First-principles data

Formula; Space group; Case; Method; Electron effective mass [m_e]
BaPdS2; Cmcm; biaxially strained by -2% in the (001) plane; PBEsol; 0.53